First-principles data

Mo(110), with half a layer of O in threefold hollows (2×1), band of the twist of NH2 bonded to Mo and N (mixed with the rock of NH2 bonded to Mo and N; one mode per cell) at the reacting site after the step N2H4 → NHNH2* + H* (N2H4 dissociates at a bond to H), 1.1 nm² cell / rev-vdW-DF2 (remark: not checked against measurements; the product may have lower forms) / infrared band strength per cell for out-of-plane polarisation 0.0 km/mol
α-cristobalite SiO2(101) with 4.9 single silanols per nm², band of the rock of CH3 bonded to N (mixed with the antisymmetric N-C stretch of CH3 bonded to N; the 3rd highest in wavenumber of 3 such; 6 modes per cell) at the reacting site after the step B-O-H* + Hf(NMe2)4 → B-O-Hf(NMe2)3* + HNMe2 (earlier: BCl3 binds at O-H and loses Cl as HCl, then H2O replaces the grafted group's Cl with OH, releasing HCl (twice)), 1.6 nm² cell / r2SCAN+rVV10 (remark: not checked against measurements; the product may have lower forms) / infrared band strength per cell for out-of-plane polarisation 4.6 km/mol
Si(111) surface with all other sites capped by H, band of the bend of SiH bonded to three Si (2 modes per cell) beside the reacting site before the step SiH2Cl2(g) → SiH2Cl* + Cl* (at two neighbouring top atoms (bare Si and bare Si)), computational cell 1.2 nm² in area / rev-vdW-DF2 (remark: not checked against measurements) / infrared band strength per cell for out-of-plane polarisation 0.0 km/mol
clean β-Ga2O3(010) slab, band of the antisymmetric deformation of CH3 bonded to Si (mixed with the umbrella of CH3 bonded to N; 6 modes per cell) at the reacting site after the step SiMe3(NMe2) → SiMe3* + NMe2*, computational cell 1.4 nm² in area / r2SCAN+rVV10 (remark: not checked against measurements; the product may have lower forms) / infrared band strength per cell for out-of-plane polarisation 7.8 km/mol
amorphous Si3N4 at surface coverages of 4.3 nm⁻² for NH2 and 4.3 nm⁻² for NH, band of the symmetric N-H stretch of weakly hydrogen-bonded NH2 bonded to Si (one mode per cell) at the reacting site before the step N-H* + SiMe3(NMe2) → N-SiMe3* + HNMe2, computational cell 1.2 nm² in area / rev-vdW-DF2 (remark: not checked against measurements; one small patch, and a learned potential made the glass) / infrared band strength per cell for out-of-plane polarisation 3.0 km/mol
bare W(110), band of the C-O stretch of O bonded to C and W (mixed with the umbrella of CH3 bonded to C; the lower in wavenumber of 2 such; 2 modes per cell) at the reacting site after the step Ru(dmbd)(CO)3 → Ru(dmbd)(CO)2* + CO* (dmbd = 2,3-dimethylbutadiene), 1.1 nm² cell / PBEsol (remark: not checked against measurements; the product may have lower forms) / infrared band strength per cell for out-of-plane polarisation 6.2 km/mol
(2×2)-O/Ru(0001), 0.25 ML in hcp hollow sites, band of the antisymmetric deformation of CH3 bonded to N (the lower in wavenumber of 2 such; one mode per cell) at the reacting site after the step Ti(NMe2)4 → Ti(NMe2)3* + NMe2*, computational cell 1.0 nm² in area / rev-vdW-DF2 (remark: not checked against measurements; the product may have lower forms) / infrared band strength per cell for out-of-plane polarisation 0.0 km/mol
amorphous InGaZnO4 surface with 6.9 OH groups per nm², band of the Si-H stretch of SiH3 bonded to O (the 3rd highest in wavenumber of 3 such; one mode per cell) at the reacting site after the step O-H* + SiH3(NiPr2) → O-SiH3* + HNiPr2, computational cell 1.2 nm² in area / PBEsol (remark: not checked against measurements; one small patch, and a learned potential made the glass; the product may have lower forms) / infrared band strength per cell for out-of-plane polarisation 0.3 km/mol
hydroxylated monoclinic HfO2(-111), with 2.3 terminal OH and 2.3 bridging OH per nm², band of the skeletal bend at CH bonded to two C and Ru (mixed with the antisymmetric Ru-C stretch of CH bonded to two C and Ru; one mode per cell) at the reacting site after the step O-H* + Ru(EtCp)(dmpd) → O-Ru(EtCp)* + Hdmpd (dmpd = 2,4-dimethylpentadienyl), 1.3 nm² cell / r2SCAN+rVV10 (remark: not checked against measurements; the product may have lower forms) / infrared band strength per cell for out-of-plane polarisation 7.5 km/mol
otherwise clean Si0.25Ge0.75(001)-2×1, band of the bend of SiH bonded to two Ge and Si (mixed with the bend of SiH bonded to three Ge; the higher in wavenumber of 2 such; one mode per cell) at the reacting site before the step H* + H* → H2(g) (at neighbouring atoms of two dimers in one row (Si-H and Si-H)), 2.5 nm² cell / PBEsol (remark: not checked against measurements; rough, from few k-points) / per-cell infrared absorption intensity summed over x and y in the surface plane 1100 km/mol
pristine Ir(111) slab, band of the C-O stretch of CO bonded to three Ir (one mode per cell) at the reacting site after the step CoCp(CO)2 → Co(C5H5)(CO)* + CO*, computational cell 1.0 nm² in area / r2SCAN+rVV10 (remark: not checked against measurements; the product may have lower forms) / infrared band strength per cell for out-of-plane polarisation 43 km/mol